InLiO [P4/mmm], under biaxial strain of +1.5% in the (001) plane
functional: r2SCAN
density of states within about 0.2 eV of the Fermi level: 0.132 states/eV per atom
energy relative to the unstrained cell: 2.947 meV/atom
mean in-plane stress, positive in tension: 2.247 GPa

TlCu3O2 [R-3m]
functional: PBEsol
calculated band gap: 0.0 eV

BC2As [Pmm2]
functional: PBE
remark: doubtful: it includes the strain energy of another functional's geometry
energy of formation: 0.6 eV per atom

Hg2Zn6S7Se [P3m1], under biaxial strain of +2% in the (11-20) plane
functional: Stillinger-Weber (force field)
energy relative to the unstrained cell: 5.898 meV/atom
mean in-plane stress, positive in tension: 2.060 GPa

Al4SbAs3 [P-43m], uniaxially strained by -1.5% along [001]
functional: CHGNet 0.3.0+D3(BJ) (machine-learned potential)
volume: 24 Å³ per atom

In2Al3As5 [R3m]
functional: rSCAN
hole mass (harmonic mean over directions): 0.219 m_e

HfWCN [P3m1]
functional: PW91
calculated band gap: 0.0 eV

YTlBr4 [Cmmm], uniaxially strained by +1.5% along [001]
functional: PBEsol
lattice constant a: 10.16 Å
lattice constant b: 10.41 Å
lattice constant c: 4.288 Å
density: 4.490 g/cm³
mean distance to the nearest neighbour: 2.835 Å
shortest distance from Br to its first shell of neighbours: 2.717 Å

Na2VF6 [C2/m]
functional: PBE
volume: 14 Å³ per atom

Cd3ZnCl8, sheet
functional: LDA
mean electron mass: 0.42 electron masses

TiNi2Zn [Pmmm]
functional: PET-OMat-S (machine-learned potential)
lowest optical phonon at the zone centre (negative if imaginary): 156.1 cm⁻¹

CdGeSe2 [I4/mcm]
functional: LDA
remark: doubtful: it relaxed to a cell whose proportions differ from the given one's by over 8%
lowest optical phonon at the zone centre (negative if imaginary): -62.37 cm⁻¹